Computed values

compound; system; theory; remark; initial-state part of the F 1s shift (relative to F bonded to Ta in gaseous TaF5, a mean over 5 such atoms, after adding the adsorbate-free surface's work function) [eV]
bare Ru(0001); "F atom (bonded to Ta; F-Ta 1.88 Å) of intact adsorbed TaF5, coverage 0.99 per nm²"; r2SCAN ΔSCF on r2SCAN+rVV10 geometries; not checked against measurements; -1.44